Relaxed structures from a DFT study of RhCp adsorbed on Rh(100)

They can include metastable forms and reference structures, such as a clean host or a free molecule. Learned potentials proposed many of the starting structures, and made any amorphous part.

A slab (C5H5Rh81), relaxed in rev-vdW-DF2 with the first 48 atoms held:
91
Lattice="10.7803 0 0 0 10.7803 0 0 0 25" pbc="T T F"
Rh 0 0 6
Rh 2.695 0 6
Rh 5.39 0 6
Rh 8.085 0 6
Rh 0 2.695 6
Rh 2.695 2.695 6
Rh 5.39 2.695 6
Rh 8.085 2.695 6
Rh 0 5.39 6
Rh 2.695 5.39 6
Rh 5.39 5.39 6
Rh 8.085 5.39 6
Rh 0 8.085 6
Rh 2.695 8.085 6
Rh 5.39 8.085 6
Rh 8.085 8.085 6
Rh 1.347 1.347 7.906
Rh 4.043 1.347 7.906
Rh 6.738 1.347 7.906
Rh 9.433 1.347 7.906
Rh 1.347 4.043 7.906
Rh 4.043 4.043 7.906
Rh 6.738 4.043 7.906
Rh 9.433 4.043 7.906
Rh 1.347 6.738 7.906
Rh 4.043 6.738 7.906
Rh 6.738 6.738 7.906
Rh 9.433 6.738 7.906
Rh 1.347 9.433 7.906
Rh 4.043 9.433 7.906
Rh 6.738 9.433 7.906
Rh 9.433 9.433 7.906
Rh 0 0 9.811
Rh 2.695 0 9.811
Rh 5.39 0 9.811
Rh 8.085 0 9.811
Rh 0 2.695 9.811
Rh 2.695 2.695 9.811
Rh 5.39 2.695 9.811
Rh 8.085 2.695 9.811
Rh 0 5.39 9.811
Rh 2.695 5.39 9.811
Rh 5.39 5.39 9.811
Rh 8.085 5.39 9.811
Rh 0 8.085 9.811
Rh 2.695 8.085 9.811
Rh 5.39 8.085 9.811
Rh 8.085 8.085 9.811
Rh 1.339 1.343 11.723
Rh 4.037 1.343 11.728
Rh 9.417 1.348 11.743
Rh 1.345 4.043 11.721
Rh 4.035 4.043 11.728
Rh 6.753 4.043 11.745
Rh 1.339 6.742 11.723
Rh 4.037 6.742 11.728
Rh 9.417 6.737 11.743
Rh 1.348 9.433 11.715
Rh 4.04 9.433 11.721
Rh 6.737 9.433 11.726
Rh 9.429 9.433 11.726
Rh 6.748 1.359 11.755
Rh 9.42 4.043 11.77
Rh 6.748 6.726 11.755
Rh 2.673 2.685 13.539
Rh 2.673 5.4 13.539
Rh 0.006 8.098 13.549
Rh 5.378 8.1 13.549
Rh 0.006 10.768 13.549
Rh 5.378 10.766 13.549
Rh 0.029 2.63 13.561
Rh 5.37 2.706 13.572
Rh 5.371 5.38 13.573
Rh 0.029 5.455 13.562
Rh 2.695 8.089 13.552
Rh 8.079 8.106 13.557
Rh 2.695 10.776 13.552
Rh 8.079 10.759 13.557
Rh 8.044 2.642 13.741
Rh 8.045 5.442 13.741
Rh 9.725 4.041 15.278
C 5.668 3.304 15.573
C 5.672 4.785 15.573
C 7.058 2.855 15.756
C 7.064 5.228 15.757
H 4.846 2.761 16.059
C 7.87 4.039 16.087
H 4.852 5.332 16.058
H 7.261 1.887 16.22
H 7.271 6.194 16.223
H 8.488 4.037 17.034

A slab (C5H5Rh81), relaxed in rev-vdW-DF2 with the first 48 atoms held:
91
Lattice="10.7803 0 0 0 10.7803 0 0 0 25" pbc="T T F"
Rh 0 0 6
Rh 2.695 0 6
Rh 5.39 0 6
Rh 8.085 0 6
Rh 0 2.695 6
Rh 2.695 2.695 6
Rh 5.39 2.695 6
Rh 8.085 2.695 6
Rh 0 5.39 6
Rh 2.695 5.39 6
Rh 5.39 5.39 6
Rh 8.085 5.39 6
Rh 0 8.085 6
Rh 2.695 8.085 6
Rh 5.39 8.085 6
Rh 8.085 8.085 6
Rh 1.347 1.347 7.906
Rh 4.043 1.347 7.906
Rh 6.738 1.347 7.906
Rh 9.433 1.347 7.906
Rh 1.347 4.043 7.906
Rh 4.043 4.043 7.906
Rh 6.738 4.043 7.906
Rh 9.433 4.043 7.906
Rh 1.347 6.738 7.906
Rh 4.043 6.738 7.906
Rh 6.738 6.738 7.906
Rh 9.433 6.738 7.906
Rh 1.347 9.433 7.906
Rh 4.043 9.433 7.906
Rh 6.738 9.433 7.906
Rh 9.433 9.433 7.906
Rh 0 0 9.811
Rh 2.695 0 9.811
Rh 5.39 0 9.811
Rh 8.085 0 9.811
Rh 0 2.695 9.811
Rh 2.695 2.695 9.811
Rh 5.39 2.695 9.811
Rh 8.085 2.695 9.811
Rh 0 5.39 9.811
Rh 2.695 5.39 9.811
Rh 5.39 5.39 9.811
Rh 8.085 5.39 9.811
Rh 0 8.085 9.811
Rh 2.695 8.085 9.811
Rh 5.39 8.085 9.811
Rh 8.085 8.085 9.811
Rh 4.043 1.348 11.733
Rh 9.433 1.341 11.742
Rh 1.355 1.355 11.718
Rh 6.73 1.355 11.717
Rh 1.348 4.043 11.733
Rh 4.043 4.043 11.729
Rh 6.737 4.043 11.733
Rh 9.433 4.042 11.74
Rh 1.355 6.731 11.718
Rh 4.043 6.737 11.733
Rh 6.731 6.731 11.718
Rh 9.433 6.744 11.742
Rh 1.341 9.433 11.742
Rh 4.043 9.433 11.74
Rh 6.744 9.433 11.742
Rh 9.433 9.432 11.748
Rh 0.012 0.011 13.601
Rh 2.69 0.007 13.552
Rh 5.395 0.007 13.552
Rh 8.073 0.011 13.6
Rh 0.006 2.689 13.552
Rh 2.695 2.695 13.556
Rh 5.39 2.695 13.556
Rh 8.079 2.689 13.552
Rh 0.006 5.395 13.552
Rh 2.695 5.39 13.556
Rh 5.39 5.39 13.556
Rh 8.079 5.395 13.552
Rh 0.012 8.073 13.6
Rh 2.689 8.079 13.552
Rh 5.396 8.079 13.552
Rh 8.073 8.072 13.6
Rh 9.431 9.44 15.328
H 9.378 0.942 17.17
H 8.118 7.52 17.164
H 0.044 7.581 17.17
C 8.736 8.414 17.184
C 10.167 8.446 17.188
C 8.261 9.766 17.18
C 10.581 9.817 17.185
H 7.22 10.076 17.163
H 0.827 10.174 17.173
C 9.402 10.636 17.181

A slab (C5H5Rh81), relaxed in rev-vdW-DF2 with the first 48 atoms held:
91
Lattice="10.7803 0 0 0 10.7803 0 0 0 25" pbc="T T F"
Rh 0 0 6
Rh 2.695 0 6
Rh 5.39 0 6
Rh 8.085 0 6
Rh 0 2.695 6
Rh 2.695 2.695 6
Rh 5.39 2.695 6
Rh 8.085 2.695 6
Rh 0 5.39 6
Rh 2.695 5.39 6
Rh 5.39 5.39 6
Rh 8.085 5.39 6
Rh 0 8.085 6
Rh 2.695 8.085 6
Rh 5.39 8.085 6
Rh 8.085 8.085 6
Rh 1.347 1.347 7.906
Rh 4.043 1.347 7.906
Rh 6.738 1.347 7.906
Rh 9.433 1.347 7.906
Rh 1.347 4.043 7.906
Rh 4.043 4.043 7.906
Rh 6.738 4.043 7.906
Rh 9.433 4.043 7.906
Rh 1.347 6.738 7.906
Rh 4.043 6.738 7.906
Rh 6.738 6.738 7.906
Rh 9.433 6.738 7.906
Rh 1.347 9.433 7.906
Rh 4.043 9.433 7.906
Rh 6.738 9.433 7.906
Rh 9.433 9.433 7.906
Rh 0 0 9.811
Rh 2.695 0 9.811
Rh 5.39 0 9.811
Rh 8.085 0 9.811
Rh 0 2.695 9.811
Rh 2.695 2.695 9.811
Rh 5.39 2.695 9.811
Rh 8.085 2.695 9.811
Rh 0 5.39 9.811
Rh 2.695 5.39 9.811
Rh 5.39 5.39 9.811
Rh 8.085 5.39 9.811
Rh 0 8.085 9.811
Rh 2.695 8.085 9.811
Rh 5.39 8.085 9.811
Rh 8.085 8.085 9.811
Rh 1.343 1.339 11.723
Rh 4.043 1.345 11.721
Rh 6.742 1.339 11.723
Rh 9.433 1.348 11.715
Rh 1.343 4.037 11.728
Rh 4.043 4.035 11.728
Rh 6.742 4.037 11.728
Rh 9.432 4.04 11.721
Rh 9.432 6.737 11.726
Rh 4.042 6.753 11.745
Rh 1.348 9.417 11.743
Rh 6.737 9.417 11.743
Rh 9.432 9.429 11.726
Rh 1.359 6.748 11.755
Rh 6.725 6.748 11.755
Rh 4.042 9.42 11.77
Rh 8.097 0.006 13.549
Rh 10.767 0.006 13.549
Rh 2.685 2.673 13.539
Rh 5.4 2.674 13.539
Rh 8.099 5.378 13.549
Rh 10.765 5.378 13.549
Rh 2.631 0.029 13.561
Rh 5.454 0.029 13.562
Rh 8.089 2.695 13.552
Rh 10.776 2.695 13.552
Rh 2.705 5.37 13.572
Rh 5.378 5.37 13.574
Rh 8.106 8.079 13.557
Rh 10.759 8.079 13.557
Rh 2.642 8.045 13.74
Rh 5.441 8.045 13.74
Rh 4.042 9.727 15.28
C 3.295 5.669 15.574
C 4.776 5.667 15.574
C 2.851 7.061 15.756
C 5.224 7.057 15.757
H 2.748 4.85 16.06
H 5.319 4.846 16.06
C 4.038 7.869 16.083
H 1.884 7.269 16.22
H 6.191 7.262 16.221
H 4.039 8.495 17.026

A slab (C5H5Rh81), relaxed in rev-vdW-DF2 with the first 48 atoms held:
91
Lattice="10.7803 0 0 0 10.7803 0 0 0 25" pbc="T T F"
Rh 0 0 6
Rh 2.695 0 6
Rh 5.39 0 6
Rh 8.085 0 6
Rh 0 2.695 6
Rh 2.695 2.695 6
Rh 5.39 2.695 6
Rh 8.085 2.695 6
Rh 0 5.39 6
Rh 2.695 5.39 6
Rh 5.39 5.39 6
Rh 8.085 5.39 6
Rh 0 8.085 6
Rh 2.695 8.085 6
Rh 5.39 8.085 6
Rh 8.085 8.085 6
Rh 1.347 1.347 7.906
Rh 4.043 1.347 7.906
Rh 6.738 1.347 7.906
Rh 9.433 1.347 7.906
Rh 1.347 4.043 7.906
Rh 4.043 4.043 7.906
Rh 6.738 4.043 7.906
Rh 9.433 4.043 7.906
Rh 1.347 6.738 7.906
Rh 4.043 6.738 7.906
Rh 6.738 6.738 7.906
Rh 9.433 6.738 7.906
Rh 1.347 9.433 7.906
Rh 4.043 9.433 7.906
Rh 6.738 9.433 7.906
Rh 9.433 9.433 7.906
Rh 0 0 9.811
Rh 2.695 0 9.811
Rh 5.39 0 9.811
Rh 8.085 0 9.811
Rh 0 2.695 9.811
Rh 2.695 2.695 9.811
Rh 5.39 2.695 9.811
Rh 8.085 2.695 9.811
Rh 0 5.39 9.811
Rh 2.695 5.39 9.811
Rh 5.39 5.39 9.811
Rh 8.085 5.39 9.811
Rh 0 8.085 9.811
Rh 2.695 8.085 9.811
Rh 5.39 8.085 9.811
Rh 8.085 8.085 9.811
Rh 1.349 1.348 11.726
Rh 4.045 1.348 11.721
Rh 6.737 1.348 11.715
Rh 9.436 1.348 11.726
Rh 4.048 4.038 11.728
Rh 6.746 4.039 11.723
Rh 9.448 4.043 11.743
Rh 1.332 6.738 11.745
Rh 4.051 6.738 11.728
Rh 6.741 6.738 11.721
Rh 4.048 9.438 11.728
Rh 6.746 9.437 11.723
Rh 9.448 9.432 11.743
Rh 1.337 4.055 11.755
Rh 9.445 6.738 11.77
Rh 1.337 9.421 11.755
Rh 2.707 0.015 13.549
Rh 8.079 0.013 13.549
Rh 2.707 2.681 13.549
Rh 8.079 2.683 13.549
Rh 5.412 5.38 13.539
Rh 5.412 8.095 13.539
Rh 0.006 0.021 13.557
Rh 5.391 0.004 13.552
Rh 0.006 2.674 13.557
Rh 5.391 2.691 13.552
Rh 8.057 5.327 13.562
Rh 2.715 5.401 13.573
Rh 2.715 8.075 13.572
Rh 8.057 8.149 13.562
Rh 0.041 5.339 13.74
Rh 0.04 8.137 13.74
Rh 9.138 6.738 15.281
C 2.417 6 15.573
C 2.416 7.481 15.573
C 1.026 5.553 15.755
C 1.025 7.926 15.755
H 3.237 5.455 16.059
C 0.216 6.739 16.082
H 3.236 8.027 16.06
H 0.821 4.586 16.219
H 0.818 8.893 16.219
H 10.371 6.739 17.025

A slab (C5H5Rh81), relaxed in rev-vdW-DF2 with the first 48 atoms held:
91
Lattice="10.7803 0 0 0 10.7803 0 0 0 25" pbc="T T F"
Rh 0 0 6
Rh 2.695 0 6
Rh 5.39 0 6
Rh 8.085 0 6
Rh 0 2.695 6
Rh 2.695 2.695 6
Rh 5.39 2.695 6
Rh 8.085 2.695 6
Rh 0 5.39 6
Rh 2.695 5.39 6
Rh 5.39 5.39 6
Rh 8.085 5.39 6
Rh 0 8.085 6
Rh 2.695 8.085 6
Rh 5.39 8.085 6
Rh 8.085 8.085 6
Rh 1.347 1.347 7.906
Rh 4.043 1.347 7.906
Rh 6.738 1.347 7.906
Rh 9.433 1.347 7.906
Rh 1.347 4.043 7.906
Rh 4.043 4.043 7.906
Rh 6.738 4.043 7.906
Rh 9.433 4.043 7.906
Rh 1.347 6.738 7.906
Rh 4.043 6.738 7.906
Rh 6.738 6.738 7.906
Rh 9.433 6.738 7.906
Rh 1.347 9.433 7.906
Rh 4.043 9.433 7.906
Rh 6.738 9.433 7.906
Rh 9.433 9.433 7.906
Rh 0 0 9.811
Rh 2.695 0 9.811
Rh 5.39 0 9.811
Rh 8.085 0 9.811
Rh 0 2.695 9.811
Rh 2.695 2.695 9.811
Rh 5.39 2.695 9.811
Rh 8.085 2.695 9.811
Rh 0 5.39 9.811
Rh 2.695 5.39 9.811
Rh 5.39 5.39 9.811
Rh 8.085 5.39 9.811
Rh 0 8.085 9.811
Rh 2.695 8.085 9.811
Rh 5.39 8.085 9.811
Rh 8.085 8.085 9.811
Rh 1.349 1.34 11.736
Rh 6.733 1.348 11.723
Rh 4.047 1.352 11.719
Rh 9.429 1.354 11.719
Rh 1.347 4.047 11.734
Rh 4.043 4.037 11.723
Rh 6.737 4.042 11.717
Rh 9.436 4.052 11.727
Rh 4.049 6.734 11.719
Rh 6.747 6.741 11.727
Rh 4.035 9.435 11.736
Rh 6.742 9.432 11.734
Rh 1.352 6.739 11.751
Rh 9.441 6.746 11.754
Rh 1.333 9.418 11.76
Rh 9.434 9.437 11.751
Rh 8.078 0.029 13.545
Rh 8.083 2.698 13.55
Rh 10.775 2.692 13.546
Rh 2.724 5.383 13.545
Rh 5.394 5.388 13.55
Rh 8.062 5.367 13.544
Rh 5.387 8.08 13.546
Rh 2.699 0.004 13.611
Rh 5.383 0.006 13.55
Rh 10.751 0.05 13.582
Rh 2.701 2.688 13.55
Rh 5.392 2.697 13.552
Rh 0.01 5.334 13.592
Rh 2.745 8.056 13.582
Rh 8.029 8.095 13.592
Rh 10.738 8.043 13.694
Rh 1.376 9.461 15.304
C 10.711 6.981 15.595
C 9.676 8.014 15.596
H 10.452 5.899 15.656
H 8.595 7.755 15.656
C 1.046 7.51 16.409
C 10.205 9.13 16.41
H 1.92 6.918 16.675
H 9.612 10.004 16.676
C 0.605 8.69 17.096
H 1.054 9.139 17.983
